Computed values

Crystal	System	Functional	Remark	γ_surf [J m⁻²]
monoclinic Cu2SnS3	(010) facet, film 5.7 angstroms in thickness	PBE	doubtful: it includes the strain energy of another functional's geometry	0.39